Simulation summary

Formula, Symmetry, System, Method, Remark, Result
(111) LaCuGeN surface, No. 129, -, r²SCAN, "on (111), nearest to N", DFT-r2SCAN reaction barrier for NH3 dissociation from the adsorbed molecular precursor 0.69 eV; r2SCAN TS energy for NH3 dissociation relative to the gas-phase molecule and clean surface -0.12 eV
(30-1) Sc2Nb2N5H surface, No. 5, -, r²SCAN, "on (30−1), N next to Sc, H to N and Sc", DFT-r2SCAN reaction barrier for NH3 dissociation from the adsorbed molecular precursor 0.42 eV; r2SCAN TS energy for NH3 dissociation relative to the gas-phase molecule and clean surface -0.46 eV
SrTiN2, P4/nmm, (001) surface, r²SCAN, "on (001), N next to Sr, H to N and Sr", DFT-r2SCAN reaction barrier for NH3 dissociation from the adsorbed molecular precursor 0.20 eV; r2SCAN TS energy for NH3 dissociation relative to the gas-phase molecule and clean surface -0.4 eV
(210) TaW3B4 surface, No. 6, -, r²SCAN, "on the TaWB2 side of (210), N next to Ta, H to B and Ta", DFT-r2SCAN reaction barrier for NH3 dissociation from the adsorbed molecular precursor 1.28 eV; r2SCAN TS energy for NH3 dissociation relative to the gas-phase molecule and clean surface -0.19 eV; r2SCAN final-state (FS) energy of NH3 split into neighbouring adsorbates -1.13 eV